Simulation summary

According to PBE+D3, calcite CaCO3 has a static dielectric constant of 9. In experiments on it, the static permittivity is 8 (calcite, 300 K).